compound; space group; case; method; remark; result
H diffusion along the coincidence interface of Cu(111) with two sheets of graphene; -; matched at 12:13 surface cells, rotated by 16.1°, graphene strained by -1.5% and -1.5%; RPBE+D4; "the same calculation in r2SCAN missed its lab check; an idealized interface"; segregation energy referenced to the solute's lowest-energy site in bulk Cu (negative values favor segregation) -0.57 eV
*(CH3)3CNH2 → *(CH3)3CNH + *H on C6H6*-precovered Mo(110), 1.7 C6H6* nm⁻²; -; surface cell area 1.75 nm²; RPBE//rev-vdW-DF2; the clean surface's cell may differ in width; TS energy shift, covered minus clean surface, gas-referenced 0.49 eV
HfZrO4; Pc; Al on Zr's site, net spin 2 μB at charge +1 and 1 μB at charge 0; DD-r2SCAN; "the same atoms are lower as another defect; such values missed their lab check"; "accepting-mode phonon energy ħΩ for charge state +1, along the +1/0 configuration coordinate 28 meV; structural relaxation energy of the q = 0 state from the atomic positions of the q = +1 state 1.38 eV; S_HR in charge state 0, from the geometry of charge state +1 39; accepting-mode phonon energy ħΩ for charge state 0, along the +1/0 configuration coordinate 31 meV; full width at half maximum of the emission band at 0 K for electron capture at charge +1 0.55 eV"
exit-channel complex of the gas-phase Ga(C2H5)3 + O → Ga(CH3CH)(C2H5)2 + OH abstraction; -; 2S+1 = 3; ωB97X-D3(BJ); -; "carbon–hydrogen distance for the bond that the reaction cleaves 3.95 angstrom; Mayer bond order of the C–H bond broken in the reaction 0.00; O–H distance (bond formed in the reaction) 0.96 angstrom; Mayer bond order of the O–H bond formed in the reaction 0.95"
gaseous VHEt3⁺; -; rearranged, cation of: triethylhydridovanadium; ωB97M-V//ωB97X-D3(BJ); -; ground-state spin multiplicity (2S + 1) 3
alpha-aluminum(III) oxide; R-3c, #167; (Zr(Al) + Si(Al)) complex, minimum-energy configuration at every charge state; DD-r2SCAN; "the pair may not be bound; not checked against measurements"; "relaxation volume in charge state +2 with the Fermi level at the valence band maximum 8.2 Å3; relaxation volume in charge state +2 with the Fermi level at the conduction band minimum 24.3 Å3; slope of defect formation energy vs. (001) biaxial tensile strain, charge state +2, Fermi level at VBM -100 meV/%; minimum ∂E_form/∂ε over orientations, uniaxial tension along [100] with lateral relaxation, charge state +2, Fermi level at E_v -36 meV/%; maximum strain derivative of the defect formation energy over orientations, uniaxial tension along [100], charge state +2, Fermi level at the VBM -34 meV/%"
Ru diffusion along the Σ5 (310)[001] symmetric tilt grain boundary in fcc Cu; -; -; r2SCAN; "this method missed its lab check; may depend on the cell's width"; migration activation energy E_m of interstitial(cy) Ru parallel to [1-30] 1.49 eV
4H-carborundum; -; Ir(Si) center, 4H polytype, charge -2, spin 3/2, on the hexagonal site of Si, about C3v symmetry, nucleus: C with 4 Si at 1.86 to 1.91 Å, 4.77 Å from the atom with the most spin, mean of 6 alike; PBEsol on HSE06 geometries; -; "isotropic ¹³C hyperfine coupling constant 9.24 MHz; axial component b of the carbon-13 hyperfine tensor (A∥ = a + 2b) 0.89 MHz; net spin within the atom's Voronoi cell 0.026 electrons"
bixbyite diindium trioxide; -; (V(In) + Ga(In)) complex, -1 charge state, on the indium site with 6 oxygen neighbors between 2.13 and 2.23 Å; r2SCAN; -; "Bader charge on a single O atom at 1.3 Å from the defect centre -1.27 e; Bader charge on a single O atom at 2.0 Å from the defect centre -0.68 e; Bader charge on a single O atom at 2.7 Å from the defect centre -1.29 e; Bader charge on a single In atom at 2.7 Å from the defect centre 1.94 e; mean Bader charge on 3 O atoms at 2.8 Å from the defect centre -1.28 e; Bader charge on a single In atom at 3.0 Å from the defect centre 1.94 e"
wolfram; Im-3m, #229; V randomly substituted for W, 25.0 defects per 100 lattice sites; LDA on PBEsol geometries; -; DOS at E_F 0.43 states/(eV atom)
Sc/P co-substituted Hf0.5Zr0.5O2 (monoclinic, P21/c) with cation fractions of 6.25% and 6.25%, respectively; -; σ = 0, single SQS configuration, Hf14Zr14Sc2P2O64; r2SCAN+rVV10; -; "tr(ε^S)/3 (static, relative) 18.5; lowest eigenvalue of the clamped static dielectric tensor 15.8; intermediate principal static dielectric constant at constant strain 18.4; highest principal static relative permittivity at constant strain 21.3"
single Co adatom on Ta(110) with Ru in a quarter of its top layer; -; -; PBEsol; "not checked against measurements; may be too low, as the atom has already sunk at this saddle; the added element's arrangement is assumed"; exchange-mechanism migration barrier of the adatom at the surface 0.565 eV